DFT results

the hexagonal EuCdSn (10-10) surface (P6₃mc, hexagonal) (film thickness 12.7 Å) was studied in PBEsol, where its spin polarisation near the Fermi level equals 85.66 % and its largest spin moment on one atom equals 6.916 μB.
A neutral Br vacancy in HfTiBr6 (P-31m) (24-atom cell) was studied in r2SCAN+D3(BJ) (remark: doubtful), where its spin polarisation near the Fermi level equals 27.11 %.